With DFT-r2SCAN, we obtain for Ba2Mg2As2O (C2/m) a hole effective mass along the b axis of 0.47 m_e, an effective mass of holes at 3° to the ab-plane normal of 1.4 m_e and an effective hole mass along a direction 3° from the a axis of 1.9 m_e.